Calculated properties

Formula  Case  Theory  Remark  Result
amorphous SiO$_2$ at 4.1 OH per nm² with surface O-MoOCl$_3$* formed via O-H* + MoOCl$_4$ → O-MoOCl$_3$* + HCl  H2 adsorbed, slab cell with a surface area of 1.45 nm²  transition-state theory on rev-vdW-DF2//r2SCAN+rVV10  not checked against measurements; one patch of a glass that a learned potential made; the slab has a lower form  log10[k$_{des}$,mol (s⁻¹)] at 150 °C 12.1; log10[k$_{des}$,mol (s⁻¹)] at 250 °C 11.9; log10[k$_{des}$,mol (s⁻¹)] at 350 °C 11.8; log10[k$_{des}$,mol (s⁻¹)] at 450 °C 11.7
Cu(111) (clean surface)  HfCl4 adsorbed on a full inhibitor layer of (dimethylamino)dimethyl(octyl)silane (bound by SiMe2(nOct)(NMe2) → SiC12H28N* + ½ H2; 1.3 per nm²), slab cell with a surface area of 1.48 nm²  transition-state theory on r2SCAN+rVV10  not checked against measurements; with estimated vibrations  log10[k$_{des}$,mol (s⁻¹)] at 150 °C 12.6
amorphous Al$_2$O$_3$ film surface with an areal OH density of 7.2/nm²  Mo(CO)6 adsorbed on a full inhibitor layer of hexafluoroacetylacetone (enol) (bound by Hhfac + OH* → C5HO2F6* + H2O; 2.7 per nm²), slab cell with a surface area of 1.11 nm²  transition-state theory on rev-vdW-DF2//r2SCAN+rVV10  not checked against measurements; one patch of a glass that a learned potential made; the slab has a lower form; with estimated vibrations  log10[k$_{des}$,mol (s⁻¹)] at 150 °C 12.9
amorphous Ta2O5 with 4.7 OH per nm²  H2 adsorbed on a full inhibitor layer of bis(dimethylamino)dimethylsilane (bound by SiMe2(NMe2)2 + H* → SiC4H12N* + C2H7N; 3.1 per nm²), 1.27 nm² cell  transition-state theory on rev-vdW-DF2//r2SCAN+rVV10  r2SCAN+rVV10 missed its lab check on layers' densities and losses; one patch of a glass that a learned potential made; the slab has a lower form  log10[k$_{des}$,mol (s⁻¹)] at 150 °C 11.9; log10[k$_{des}$,mol (s⁻¹)] at 250 °C 11.8; log10[k$_{des}$,mol (s⁻¹)] at 350 °C 11.7; log10[k$_{des}$,mol (s⁻¹)] at 450 °C 11.7
Co(0001) (clean surface)  bis(ethylcyclopentadienyl)ruthenium adsorbed on a full inhibitor layer of butanal (bound by butanal → C4H7O* + ½ H2; 6.1 per nm²), slab cell with a surface area of 1.47 nm²  transition-state theory on optB88-vdW//r2SCAN+rVV10  not checked against measurements; with estimated vibrations  log10[k$_{des}$,mol (s⁻¹)] at 150 °C 11.5; log10[k$_{des}$,mol (s⁻¹)] at 250 °C 12.8
β-Si3N4(0001) with 6.0 OH and 6.0 NH per nm², carrying the product of O-H* + MoO2Br2 → O-MoO2Br* + HBr  H2 adsorbed, 1.50 nm² cell  transition-state theory on HSE06-D3(BJ)//r2SCAN+rVV10  not checked against measurements; the reference surface relaxed to a lower form; the slab has a lower form  log10[k$_{des}$,mol (s⁻¹)] at 350 °C 13.1; log10[k$_{des}$,mol (s⁻¹)] at 450 °C 13.0
Ru(0001) (clean surface)  HfCl4 adsorbed on a full inhibitor layer of isopropanol (bound by iPrOH → C3H7O* + ½ H2; 3.8 per nm²), slab cell with a surface area of 1.57 nm²  transition-state theory on r2SCAN+rVV10  not checked against measurements; it binds more strongly between the inhibitors; rates may be too high at low temperature; with estimated vibrations  log10[k$_{des}$,mol (s⁻¹)] at 150 °C 12.5
bare W(110)  Mo(CO)6 adsorbed on a full inhibitor layer of hexanethiol (bound by HexSH → C6H13S* + ½ H2; 6.1 per nm²), less one molecule per cell,, 1.48 nm² cell  transition-state theory on rev-vdW-DF2//r2SCAN+rVV10  not checked against measurements; the reference layer relaxed to a lower form; with estimated vibrations  log10[k$_{des}$,mol (s⁻¹)] at 150 °C 12.9